crystal; case; method; remark; result
reaction Ru(dmbd)(CO)3* → Ru(CH3C(CH)C(CH2)CH3)(CO)3* + H* on Ru(10-15); dmbd: 2,3-dimethylbutadiene; harmonic transition-state theory on rev-vdW-DF2; "this method missed its lab check on barriers; it probably has a faster way to split"; "log10 of the forward rate coefficient in s⁻¹ at 200 °C 1.8; log10 of the forward rate coefficient in s⁻¹ at 300 °C 3.9; log10 of the forward rate coefficient in s⁻¹ at 400 °C 5.4; log10 kb (s⁻¹ per site, unit coverages) at 300 °C -12.7; log10 of the reaction probability per incident gas molecule at 300 °C 0.0"
elementary step C2H5* + * → CH3* + CH2* on Mo(110); -; harmonic transition-state theory on RPBE//rev-vdW-DF2; -; "log10 of the forward rate coefficient in s⁻¹ at 200 °C 1.4; log10 of the forward rate coefficient in s⁻¹ at 300 °C 3.7; log10 of the forward rate coefficient in s⁻¹ at 400 °C 5.3; log10 kb (s⁻¹ per site, unit coverages) at 300 °C -1.0"